## Nd2NiSb4 (P-4m2)
DFT (PBEsol) results
Hubbard-I f-to-conduction-band excitation energy: 5.1 eV